Calculated properties

According to r²SCAN+rVV10, the reaction O-H* + Hf(MeCp)2Me2 → O-Hf(MeCp)2Me* + CH4 (Hf(MeCp)2Me2 = dimethylbis(methylcyclopentadienyl)hafnium) at a full inhibitor layer of bis(dimethylamino)dimethylsilane (bound by SiMe2(NMe2)2 + H* → SiC4H12N* + C2H7N; 2.1 per nm²), less one molecule per cell, on amorphous SiO₂ with 4.1 OH/nm² (lateral cell area: 1.45 nm²) (remark: not checked against measurements; one patch of a glass that a learned potential made; the reference layer relaxed to a lower form; the slab has a lower form) has a transition-state energy (relative to the separated reactants) of -0.03 eV, an activation barrier (from the adsorbed state) of 0.85 eV, a shift of the transition-state energy by the inhibitor (inhibited less uninhibited surface, each at its best site) of 0.49 eV, a reaction energy (from the separated reactants to the adsorbed products) of -2.02 eV and a reaction energy (from the separated reactants to the separated products) of -2.08 eV. At the optB88-vdW//r²SCAN+rVV10 level, the reaction [C3H8N]* + HfCp(NMe2)3 → NMe2* + [C3H8N]Hf(C5H5)(NMe2)2* (HfCp(NMe2)3 = (cyclopentadienyl)tris(dimethylamido)hafnium) at a full inhibitor layer of trimethylamine (bound by NMe3 → C3H8N* + ½ H2; 3.2 per nm²) on clean Ru(0001) surface (lateral cell area: 1.57 nm²) (remark: not checked against measurements; an unconfirmed saddle) shows a transition-state energy (relative to the separated reactants) of 1.42 eV and an activation barrier (from the adsorbed state) of 2.41 eV.